Task: estimate the PET-OMat-S (machine-learned potential) result for Ir2RhPt in Pmm2.
Answer: softest optical mode frequency at q = 0 (negative if unstable) 97.22 cm⁻¹